DFT results

Crystal, Case, Theory, Remark, E_vac − E_CBM [eV]
SnSSe, 2D sheet, DFT-PBEsol, doubtful, 5.39
ordered W0.5Mo0.5S2, 2D sheet, DFT (r2SCAN), -, 4.27
HfSeTe, "2D sheet, +3.6% in-plane biaxial strain", DFT-PBE, -, 4.90
YSb3Te6, sheet, DFT-PBEsol, doubtful, 4.50